Q: What does r²SCAN+rVV10 give for a surface Ta atom (bonded to H and 5 N; 0.7 Å below the adsorbate-free surface's top heavy atom) beside intact adsorbed SiHMe3 on clean cubic TaN(100) in a distorted geometry (coverage 0.65 per nm²) (remark: the thin slab distorts; the surface is metastable, as it has a lower form; at best metastable, as a reacted form is lower)?
A: The Ta–H bond length is 2.00 Å, the shortest Ta–N bond length is 2.18 Å and the d_max(Ta–N) is 2.28 Å.